Calculated properties

r²SCAN predicts that CuMg3O4 (Pm-3m) has a largest atomic moment of 0.39 μB, a magnetisation of 0.00 T, a size of the spin polarisation at Fermi level of 0.0 % and a lead of parallel spins over the best other order of -7.9 meV per magnetic atom.
HSE06 predicts that CrAcLaS4 (I4mm, no. 107) has a calculated band gap of 0.98 eV.
PET-OMAD, harmonic, on a structure that the potential relaxed and DFT didn't gives AuSrBaLi (Pmmn, no. 59) a lowest optical phonon at Γ (negative if imaginary) by a learned potential of 26 cm⁻¹, a highest phonon at Γ without the LO shift by a learned potential of 300 cm⁻¹, a lowest phonon among the waves that double the cell (negative if imaginary) by a learned potential of 13 cm⁻¹, a most imaginary phonon (negative, or 0 if there is none) by a learned potential of 0 cm⁻¹, a top of the phonon spectrum by a learned potential of 310 cm⁻¹ and a mean phonon frequency by a learned potential of 114 cm⁻¹.
r²SCAN predicts that TaTi2Ge2 (Pmc2_1, no. 26) has a volume of 16.1 Å³ per atom.
vdW-DF3-opt2 gives CdBi2PbO6 (R3, no. 146) a magnetic moment of 0.00 μB per atom.
HSE06 predicts that CrAlO3 (R-3, no. 148) has a calculated least direct gap of 5.39 eV.
r²SCAN predicts that BeCa2Si3 (P3m1, no. 156) has a volume of 19.9 Å³ per atom.
phonons alone in r2SCAN, at 300 K predicts that PdLaSi3 (I4mm, no. 107) has a mean free path of electrons at 300 K in r2SCAN of 9.2 nm.
r²SCAN predicts that Ir2Lu3Li7 (P4/mmm, no. 123) has a volume of 20.9 Å³ per atom.
r²SCAN predicts that MgCaGe2N4 (I-4, no. 82) has an electron effective mass of 0.27 electron masses.
r²SCAN gives TaGeAs (P4/nmm, no. 129) a density of 10.74 g/cm³, an energy above competing phases of 33 meV/atom, a cohesive energy of 5.29 eV/atom and a states at Fermi level of 0.26 per eV per atom.
r2SCAN+rVV10 gives GaCa2N (Cmcm, no. 63) a share of sunlight that a flat surface absorbs of 54 %, a plasmonic quality −ε1/ε2 at 633 nm of 0.00, a reflectance at 633 nm of 43 %, a transmittance of daylight through a film 10 nm thick of 42 % and a contrast of the reflectance between polarisations at 633 nm of 20 points.